Computed values

According to r²SCAN+rVV10, wurtzite-structure Ga0.75Sc0.25N with 16.7% of its cation sites occupied by Gd (stress-free, one quasi-random Ga28Sc12Gd8N48 cell) (remark: not checked against measurements) has a piezoelectrically stiffened longitudinal sound velocity along the c axis of 6.25 km s⁻¹.
At the rev-vdW-DF2 level, adsorbed C2H2 on Ir(111) shows a shortest C–Ir bond length between adsorbate and surface of 2.03 angstrom, a longest intra-adsorbate C-H bond length of 1.10 angstrom and a C–C bond length in the adsorbate of 1.41 angstrom.
According to r²SCAN with HSE06 band edges, Co on Zr's site in monoclinic ZrO2 (P21/c) (with the pure elements as reservoirs) (remark: not checked against measurements) has a formation energy for EF in the middle of the band gap of 8.62 eV and a stable charge state q at midgap EF of -2 e.
At the r²SCAN+rVV10 level, the 4-cation-layer free-standing (001) slab of α-PbO2-structured GeO2 (Pbcn) (indexed on a 4.3 × 5.3 × 4.8 Å cell, bare) (remark: not checked against measurements; it may have no barrier to the lower form; only metastable) shows a ⟨d_bond⟩ in cation layer 1 from the surface (both faces averaged) of 1.807 angstrom and a ⟨d_bond⟩ in cation layer 2 from the surface (both faces averaged) of 1.887 angstrom.
According to rev-vdW-DF2, solid Ga(C8H19Sb)(tBu)3 (C8H19Sb has SMILES C[CH2][Sb]([CH2]C)[C](C)(C)C) (molecular crystal, space group P21/c, 4 formula units per primitive cell) has a density of 1.355 g/cc and a lattice parameter (unique axis) of 23.665 angstrom.
At the r²SCAN+rVV10 level, a C atom (in C5H7O; bonded to 3 H and C; one of 2 alike) of reacted acetylacetone (enol) (split into C5H7O (on Ta) and OH (on Ta)) on TaN(100) (cubic, clean, distorted) (coverage 0.65 per nm²) (remark: the thin slab distorts; the surface is metastable, as it has a lower form; other products may be lower) shows a r(C-H) of 1.10 angstrom, a d(C–C) of 1.51 angstrom and a z − z(top heavy atom of the adsorbate-free surface) of 2.2 angstrom.
According to HSE06-D3(BJ)//r²SCAN+rVV10, the reaction O-H* + Hf(MeCp)2Me2 → O-Hf(MeCp)2Me* + CH4 (Hf(MeCp)2Me2 = dimethylbis(methylcyclopentadienyl)hafnium) at a full inhibitor layer of bis(dimethylamino)dimethylsilane (bound by SiMe2(NMe2)2 + H* → SiC4H12N* + C2H7N; 2.1 per nm²), less one molecule per cell, on amorphous SiO2 with 4.1 OH/nm² (1.45 nm² cell) (remark: not checked against measurements; one patch of a glass that a learned potential made; the reference layer relaxed to a lower form; the slab has a lower form) has a transition-state level, with the zero of energy at the separated reactants of -0.10 eV, a reaction barrier from the adsorbed state of 0.92 eV, a ΔETS, inhibited minus uninhibited surface, each at its best site of 0.48 eV, an energy change of reaction from isolated reactants to adsorbed products of -2.08 eV and a ΔEr for non-interacting reactants going to non-interacting products of -2.20 eV.
At the r²SCAN+rVV10 level, adsorbed COS on clean RuAl(110) (coverage 1.00 per nm², intact) (remark: this method missed its lab check; at best metastable, as a reacted form is lower in r2SCAN+rVV10) shows a ΔE_ads (negative means binding) of -1.94 eV.